## AuCuSr in #187
r2SCAN+rVV10 results
ρ_calc: 8.28 g/cm³
cohesive energy (E_coh): 3.74 eV atom⁻¹
electronic DOS g(EF): 0.337 per eV per atom

## AgLaO2 in #166
r²SCAN results
ρ_calc: 5.95 g/cm³
decomposition energy (negative if stable): 23 meV per atom
cohesive energy (E_coh): 5.49 eV atom⁻¹

## PbCd2K2As in #99
r²SCAN results
ρ_calc: 5.35 g/cm³
decomposition energy (negative if stable): 38 meV per atom
cohesive energy (E_coh): 1.96 eV atom⁻¹
electronic DOS g(EF): 0.16 per eV per atom

## Heusler AlHfCu2 in #225
r²SCAN results
ρ_calc: 9.45 g/cm³
decomposition energy (negative if stable): 13 meV per atom
cohesive energy (E_coh): 4.79 eV atom⁻¹
electronic DOS g(EF): 0.28 per eV per atom

## ordered Hf0.75Zr0.25P in #156
r²SCAN results
ρ_calc: 8.58 g/cm³
decomposition energy (negative if stable): 0 meV per atom
cohesive energy (E_coh): 6.26 eV atom⁻¹
electronic DOS g(EF): 0.28 per eV per atom

## potassium tetrachloroplatinate(II) in #123
PBE results
ρ_calc: 3.18 g/cm³
decomposition energy (negative if stable): -7 meV per atom
cohesive energy (E_coh): 3.24 eV atom⁻¹
experiment: density 3.38 g/cm³

## Li4BN5 in #123
r²SCAN results
ρ_calc: 1.46 g/cm³
decomposition energy (negative if stable): 47 meV per atom
cohesive energy (E_coh): 4.26 eV atom⁻¹

## Ti3AsSe3 in #176
r²SCAN results
ρ_calc: 4.91 g/cm³
decomposition energy (negative if stable): -5 meV per atom
cohesive energy (E_coh): 4.78 eV atom⁻¹
electronic DOS g(EF): 0.41 per eV per atom

## InAuBa2O5 in #123
r2SCAN+rVV10 results
ρ_calc: 7.85 g/cm³
decomposition energy (negative if stable): -17 meV per atom
cohesive energy (E_coh): 4.84 eV atom⁻¹

## ordered Mg0.5Cd0.5S in #156
r²SCAN results
ρ_calc: 3.47 g/cm³
cohesive energy (E_coh): 3.40 eV atom⁻¹

## RbNaSiF6 in F-43m
r²SCAN results
ρ_calc: 3.18 g/cm³
decomposition energy (negative if stable): 66 meV per atom
cohesive energy (E_coh): 4.62 eV atom⁻¹

## CoLiRb2F6 in #225
r2SCAN+U results
ρ_calc: 4.28 g/cm³
decomposition energy (negative if stable): -9 meV per atom

## Ga3InSe3S in #156
vdW-DF-cx results
ρ_calc: 4.93 g/cm³
decomposition energy (negative if stable): 19 meV per atom

## Be3Pd2Y in #191
r²SCAN results
ρ_calc: 6.42 g/cm³
decomposition energy (negative if stable): 69 meV per atom
cohesive energy (E_coh): 4.46 eV atom⁻¹
electronic DOS g(EF): 0.46 per eV per atom

## CeKIO6 in #149
r2SCAN+rVV10 results
ρ_calc: 4.36 g/cm³
decomposition energy (negative if stable): 131 meV per atom
cohesive energy (E_coh): 4.36 eV atom⁻¹

## Mg3O4H2 in #164
r2SCAN+rVV10 results
ρ_calc: 3.03 g/cm³
decomposition energy (negative if stable): 18 meV per atom
cohesive energy (E_coh): 4.78 eV atom⁻¹